Computed values

formula  symmetry  theory  N(E) within ~0.4 eV of EF [states/eV per atom]
AlCaPdSi2  No. 119  DFT-HSE06  0.173